First-principles data

## BiSbTe3 (space group P2/m), Gd on Bi's site, an ordered alloy
HSE06 results
distance from the Gd atom to its nearest neighbour, Te (charge 0): 3.10 Å
displacement of the Gd atom from the lattice site (charge 0): 0.13 Å